DFT results

r²SCAN run on BaLaCuS2Te in Cmcm finished: formation energy = -1.8 eV/atom
MACE-MPA-0 (machine-learned potential) run on HgBeZn2S2Se2 in P2 finished: formation energy = -0.6 eV/atom
PBEsol run on CaInAlCl6 in P312 finished: formation energy = -1.7 eV/atom
LDA run on Rb2PdH6 in Fm-3m finished: formation energy = -0.4 eV/atom
optB86b-vdW run on ordered TiRhAs0.5P0.5 in P-4m2 finished: formation energy = -0.9 eV/atom
SCAN+rVV10 run on BaNiCuSi in P-6m2 (remark: doubtful: it includes the strain energy of another functional's geometry) finished: formation energy = -0.4 eV/atom
LDA run on ordered InGaS2.5Se0.5 in C2 finished: formation energy = -0.6 eV/atom
SevenNet-l3i5 (machine-learned potential) run on ordered BaHf0.5Zr0.5Au2Ga2 in Imm2 finished: formation energy = -0.6 eV/atom